DFT results

| Crystal | Symmetry | Case | Method | Result |
|---|---|---|---|---|
| monoclinic Au₈Cu₄Bi | C2/m, #12 | neutral gold vacancy defect (site 2 of 4), 26-atom cell, from the pure elements | PBEsol | ΔEf 0.76 eV |
| Zr3IrRhNiAl3 | P3 | neutral Al vacancy, 27-atom cell | r2SCAN | electronic DOS in a window of about ±0.4 eV centered on the Fermi energy 0.542 states/eV per atom |
| hexagonal niobium ditelluride | P6₃/mmc, #194 | 2D sheet, 1 layer | LDA | electronic DOS in a window of about ±0.2 eV centered on the Fermi energy 0.764 states/eV per atom |
| Si2C3 | Cm | neutral C vacancy (site 3 of 6), 50-atom cell | rVV10 | computed electronic gap between occupied and empty levels 0.126 eV |